DFT results

r²SCAN run on orthorhombic SrCo5P2 [Immm] finished: mean density of states in a window of roughly ±0.4 eV centred on EF = 1.060 states/eV per atom, Voigt–Reuss–Hill shear modulus = 89.46 GPa, E_Hill = 224.7 GPa, Voigt-Reuss-Hill Poisson ratio ν_VRH = 0.256, longitudinal sound speed in the polycrystalline material = 6.189 km s⁻¹, transverse wave speed cT in a polycrystalline solid = 3.546 km s⁻¹
GGA-PBEsol run on Zr2Cr3Si [P63/mmc], neutral Zr vacancy, 36-atom cell finished: mean density of states in a window of roughly ±0.4 eV centred on EF = 0.899 states/eV per atom
B3LYP run on trigonal MgCd2Te3 [P3m1], point defect Sb_{Te} (site 5 of 6), 1 out of 18 (remark: doubtful) finished: total spin magnetic moment of the cell = 0.000 Bohr magnetons, maximum local spin moment = 0.003 Bohr magnetons
MACE-MPA-0 (machine-learned potential) run on L12 TiPt3 [Pm-3m], point defect Mg_{Ti}, 1 out of 8 finished: substitution energy E_sub = 0.30 eV
MVS run on BaCaSn, (001)-oriented film, roughly 10 Å in thickness, outermost Ba sites occupied by Sr finished: electron affinity = 1.88 eV
optB88-vdW run on tetragonal MgY2 [P4/mmm], point defect La_{Y} (13-fold site), 1 out of 16 (remark: doubtful: it includes the strain energy of another functional's geometry) finished: substitution energy E_sub = -0.03 eV
DFT-LDA run on Ni5Ge, (100) film, about 11 Å thick, with Co for the outermost Ni finished: magnetic moment = 0.47 μB/atom
DFT-LDA run on rhombohedral Pd6TeS5 [R32] (remark: doubtful: it includes the strain energy of another functional's geometry) finished: energy of mixing ΔE_mix (reference states: PdTe and PdS, both in space group P63/mmc) = 33.29 meV per atom